Computed values

Compound, Space group, Method, "Total solar absorptance of a smooth, flat surface [%]", −ε′/ε″ (800 nm), Reflectivity R(λ = 800 nm) [%], Luminous transmittance in daylight (10 nm film) [%], 800 nm reflectivity contrast between light polarizations [points], Second-largest principal plasma energy ħω_p as a fraction of the largest
beta-LiSn, I41/amd, r2SCAN meta-GGA, 35, 0.02, 59, 16, 12, 0.98